DFT results

r²SCAN run on tetragonal AlBAs2 in P-4m2, No. 115, (100) surface plane, 5.5-Å-thick slab finished: average nearest-neighbor distance ⟨dNN⟩ = 2.219 Å, z_max − z_min of the slab's atomic positions = 4.485 Å, minimum distance between any two atoms = 2.031 Å
r²SCAN run on trigonal In6N3PAs2 in P31m, No. 157, (10-10) surface plane, 11.5-Å-thick slab finished: average nearest-neighbor distance ⟨dNN⟩ = 2.246 Å, z_max − z_min of the slab's atomic positions = 11.07 Å, minimum distance between any two atoms = 2.065 Å
r²SCAN run on Y3Ge2 in P4/mbm, (100) surface, 11.3 Å film finished: average nearest-neighbor distance ⟨dNN⟩ = 2.822 Å, z_max − z_min of the slab's atomic positions = 9.925 Å, minimum distance between any two atoms = 2.545 Å
r²SCAN run on tetragonal Zn3Ni2Rh in P4/mmm, No. 123, (101) surface plane, 11.0-Å-thick slab finished: average nearest-neighbor distance ⟨dNN⟩ = 2.457 Å, z_max − z_min of the slab's atomic positions = 9.922 Å, minimum distance between any two atoms = 2.360 Å
r²SCAN run on tetragonal Bi2CuTi4 in I4/mcm, No. 140, (101) surface plane, 4.4-Å-thick slab finished: average nearest-neighbor distance ⟨dNN⟩ = 2.604 Å, z_max − z_min of the slab's atomic positions = 3.927 Å, minimum distance between any two atoms = 2.386 Å
HSE06 run on orthorhombic IrSbS in Pca21, No. 29, (100) surface plane, 6.0-Å-thick slab finished: average nearest-neighbor distance ⟨dNN⟩ = 2.377 Å, z_max − z_min of the slab's atomic positions = 4.521 Å, minimum distance between any two atoms = 2.289 Å
r²SCAN run on tetragonal In4AgRh5 in P4/mmm, No. 123, (110) surface plane, 9.0-Å-thick slab finished: average nearest-neighbor distance ⟨dNN⟩ = 2.696 Å, z_max − z_min of the slab's atomic positions = 7.136 Å, minimum distance between any two atoms = 2.611 Å
r²SCAN run on hexagonal AlNiSc in P-62m, No. 189, (10-10) surface plane, 5.9-Å-thick slab finished: average nearest-neighbor distance ⟨dNN⟩ = 2.501 Å, z_max − z_min of the slab's atomic positions = 4.500 Å, minimum distance between any two atoms = 2.389 Å
r²SCAN run on tetragonal Ga5YLa4 in P4/mmm, No. 123, (101) surface plane, 3.6-Å-thick slab finished: average nearest-neighbor distance ⟨dNN⟩ = 2.954 Å, z_max − z_min of the slab's atomic positions = 4.034 Å, minimum distance between any two atoms = 2.852 Å
r²SCAN run on tetragonal VZr2Si2 in P4/mbm, No. 127, (100) surface plane, 6.6-Å-thick slab finished: average nearest-neighbor distance ⟨dNN⟩ = 2.566 Å, z_max − z_min of the slab's atomic positions = 5.418 Å, minimum distance between any two atoms = 2.405 Å
r²SCAN run on tetragonal Mo4W5Nb in P4/mmm, No. 123, (110) surface plane, 8.9-Å-thick slab finished: average nearest-neighbor distance ⟨dNN⟩ = 2.665 Å, z_max − z_min of the slab's atomic positions = 6.917 Å, minimum distance between any two atoms = 2.632 Å
r²SCAN run on scotlandite (lead sulphite), (010) surface plane, 5.3-Å-thick slab finished: average nearest-neighbor distance ⟨dNN⟩ = 1.695 Å, z_max − z_min of the slab's atomic positions = 4.761 Å, minimum distance between any two atoms = 1.478 Å
r²SCAN run on monoclinic Pt2RhGe4 in C2/m, No. 12, (010) surface plane, 5.0-Å-thick slab finished: average nearest-neighbor distance ⟨dNN⟩ = 2.430 Å, z_max − z_min of the slab's atomic positions = 3.349 Å, minimum distance between any two atoms = 2.410 Å
PBEsol run on tetragonal ordered CoGa0.8Al0.2 in P4/mmm, No. 123, (110) surface plane, 6.0-Å-thick slab finished: average nearest-neighbor distance ⟨dNN⟩ = 2.416 Å, z_max − z_min of the slab's atomic positions = 4.341 Å, minimum distance between any two atoms = 2.363 Å
PBEsol run on tetragonal GaZn4Zr5 in P4/mmm, No. 123, (110) surface plane, 8.7-Å-thick slab finished: average nearest-neighbor distance ⟨dNN⟩ = 2.821 Å, z_max − z_min of the slab's atomic positions = 6.811 Å, minimum distance between any two atoms = 2.796 Å
r2SCAN+D3(BJ) run on Hf2NbSnS8 in P2/m, sheet, 1 layer finished: average nearest-neighbor distance ⟨dNN⟩ = 2.509 Å, geometric thickness (center to center of the outermost atoms) = 3.086 Å, unit-cell edge length a = 3.565 Å, unit-cell parameter b = 12.54 Å
r²SCAN run on hexagonal W2NbZrN4 in P-6m2, No. 187, (11-20) surface plane, 5.9-Å-thick slab finished: average nearest-neighbor distance ⟨dNN⟩ = 2.046 Å, z_max − z_min of the slab's atomic positions = 4.620 Å, minimum distance between any two atoms = 1.964 Å
r²SCAN run on Ca2Mg2Cu in R-3m, (11-20) surface, 5.2 Å film finished: average nearest-neighbor distance ⟨dNN⟩ = 2.758 Å, z_max − z_min of the slab's atomic positions = 3.040 Å, minimum distance between any two atoms = 2.676 Å
HSE06 run on monoclinic ZnTlCl3 in C2/m, No. 12, (001) surface plane, 19.4-Å-thick slab finished: average nearest-neighbor distance ⟨dNN⟩ = 2.442 Å, minimum distance between any two atoms = 2.216 Å
HSE06 run on rhombohedral ZnLi4N2 in R-3m, No. 166, (11-20) surface plane, 9.0-Å-thick slab finished: average nearest-neighbor distance ⟨dNN⟩ = 1.922 Å, z_max − z_min of the slab's atomic positions = 7.417 Å, minimum distance between any two atoms = 1.830 Å
r²SCAN run on trigonal Ir2YO6 in P-31m, No. 162, (11-20) surface plane, 5.2-Å-thick slab (remark: not the ground state) finished: average nearest-neighbor distance ⟨dNN⟩ = 1.933 Å, z_max − z_min of the slab's atomic positions = 4.404 Å, minimum distance between any two atoms = 1.838 Å
PBEsol run on Pt4Co5, (110)-oriented slab, ≈11-Å-thick layer, film plane {100} in the underlying cubic frame, outermost Co exchanged for Cu finished: average nearest-neighbor distance ⟨dNN⟩ = 2.499 Å, geometric thickness (center to center of the outermost atoms) = 9.032 Å, distance from a substituted site to the nearest host atom in the film = 2.515 Å
r²SCAN run on tetragonal Ga2Zr2La in I4/mmm, No. 139, (100) surface plane, 8.5-Å-thick slab finished: average nearest-neighbor distance ⟨dNN⟩ = 2.768 Å, z_max − z_min of the slab's atomic positions = 6.403 Å, minimum distance between any two atoms = 2.508 Å
PBEsol run on Sc2GeSe in R-3m, (10-10) surface, 4.4 Å film finished: average nearest-neighbor distance ⟨dNN⟩ = 2.651 Å, z_max − z_min of the slab's atomic positions = 3.147 Å, minimum distance between any two atoms = 2.532 Å